DFT results

crystal & system & theory & Cl restoring force (t = 125.3 fs) [eV/Å] & Cl restoring force (t = 159.27 fs) [eV/Å] & Cl restoring force (t = 193.25 fs) [eV/Å] & Cl restoring force (t = 227.22 fs) [eV/Å] & Cl restoring force (t = 265.44 fs) [eV/Å] & Cl restoring force (t = 307.9 fs) [eV/Å] \\
\hline
monolayer of MoS2, then modified (added Cl: 2.9 per nm²) & recoil ejection of Cl from the surface, kick along the outward normal to the Cl atom, which has 2 Cl-Mo bonds to the surface and lies 4.29 Å below the highest atom, 1.40 nm² cell at 0 K, one trajectory after a recoil of 4.789 eV & r²SCAN molecular dynamics & 0.27 & 0.15 & 0.06 & 0.07 & 0.06 & 0.03 \\